{"compound": "loss of one H atom from adsorbed CH₃CH₂OH to the Rh(111) surface, leaving CH₂CH₂OH* and H*, at a PF₃ precoverage of 3.0 per nm²", "system": "1.01 nm² cell", "method": "harmonic transition-state theory on optB88-vdW//rev-vdW-DF2", "remark": "the same calculation in rev-vdW-DF2 missed its lab check on clean surfaces' barriers", "log10(kf/s⁻¹) at 200 °C": 5.8, "log10(kf/s⁻¹) at 300 °C": 6.9, "log10(kf/s⁻¹) at 400 °C": 7.7, "log10 of the backward rate constant in site⁻¹ s⁻¹ at 300 °C and unit coverages": 7.5}